Simulation summary

When the (10-10) surface of NbMn [R-3m] (3.4 Å film) is calculated with PBE (remark: doubtful), the DOS within ~0.2 eV of E_F is 1.323 states/eV per atom.

When trigonal Hf2Zr4CN5 [P3m1, no. 156] is calculated with PBE, the DOS within ~0.4 eV of E_F is 0.277 states/eV per atom.